Simulation summary

According to rev-vdW-DF2, CH4 adsorbed on the Co/Si termination of CoSi2(110) has a change in zero-point energy upon adsorption of 0.01 eV, a net adsorbate charge (Bader partitioning of the electron density) of -0.02 e, an adsorption-induced work function change at a coverage of one adsorbate per 1.21 nm² of -0.10 eV and a top harmonic vibrational frequency of the adsorbed species of 3057 1/cm.

According to r2SCAN+rVV10//rev-vdW-DF2, Ti(C2H4)Cl3 adsorbed on the (110) facet of Al3Ti with Al as the terminating layer (remark: the same calculation in rev-vdW-DF2 missed its lab check) has a reaction energy to form it from solid titanium and gaseous CH4, HCl and H2 of -4.12 eV.

At the r2SCAN+rVV10//rev-vdW-DF2 level, CHCC* → CH* + C2* on Al-terminated RuAl(100) (remark: the same calculation in rev-vdW-DF2 missed its lab check) shows an activation energy (Ea) relative to the adsorbed reactant state of 1.86 eV.

At the PBE0-D3(BJ)/SMD//B3LYP-D4 level, the aqueous cleavage of the Si-Sb bond of SiH2(OH)-SbH2 (a cluster model of antimony-doped silicon) by F⁻ (extra explicit waters: 3, etchant: 1 M, mechanism: associative) (remark: this method missed its lab check) shows a Gibbs free energy of the reactant complex relative to the separated reactants at 25 °C of 17.2 kJ/mol, a G_rel of the 1st TS (forming Si–F bond, 25 °C, zero at separated reactants) of 46.7 kJ/mol, a relative Gibbs energy of intermediate 1 (adduct, 25 °C, separated reactants = 0) of 19.9 kJ/mol, a Gibbs energy of the Si–Sb cleavage transition state (TS2) at 25 °C measured from the reactants at infinite separation of 33.6 kJ/mol, a relative Gibbs energy ΔG of INT2 (bond cleaved, incoming group bound to the central atom, 25 °C, separated reactants as zero) of 13.2 kJ/mol and a Gibbs energy ΔG of transition state 3 (hydrogen transfer step) with respect to infinitely separated reactants at 25 °C of 25.3 kJ/mol.

At the ωB97M-V//ωB97X-D3(BJ) (ωB97X-V for some structures) level, an intermediate of the gas-phase ligand exchange Ni(tmeda)Cl2 + BH3 → NiH(tmeda)Cl + BH2Cl (triplet, with both the old and the new bonds; tmeda: tetramethylethylenediamine) (remark: not checked against measurements) shows a H − H(separated reactants) at 298 K of -86.9 kJ/mol.

At the rev-vdW-DF2 level, solid Ru(C5Me5)(C11H11) (C11H11 has SMILES Cc1ccc(C)[c-]2cccc12) (molecular crystal, space group P21/c, 4 formula units per primitive cell) shows an average ruthenium–carbon bond length of 2.190 Å, a shortest intermolecular d(C···H) of 2.63 Å, a shortest intermolecular H···H distance of 2.22 Å and a shortest intermolecular C···C distance of 3.42 Å.

At the transition-state theory on optB88-vdW//r2SCAN+rVV10 (no better than guessing on published processes) level, the initial uptake of bis(ethylcyclopentadienyl)ruthenium after the inhibitor (dimethylamino)trimethylsilane (100 Pa; a full layer wherever it stays) on bare Ru(0001) vs. hydroxylated m-ZrO2(-111), σ(μ-OH) = 4.5 nm⁻² (precursor supplied at 10 Pa) (remark: r2SCAN+rVV10 missed its lab check on sticking probabilities; first steps on ideal surfaces, not a film's selectivity; this approach missed its lab check on selectivity; uptake on Ru(0001) is rough) shows a log10 of the uptake rate ratio of Ru(0001) to ZrO2 at 150 °C of 64.1.

According to PBEsol (partly with r2SCAN force constants) + T-matrix, beryllium replacing gallium in alpha-gallium(III) nitride (defect charge of -1) (remark: not checked against measurements; the defect's scattering is probably a little low; a weak resonance can come from the cell's size) has a resonant frequency of phonon–defect scattering of 7.6 THz.